Calculated properties

Crystal; Space group; Method; Bulk modulus [GPa]
BaMgPb; P4/nmm; HISS; 31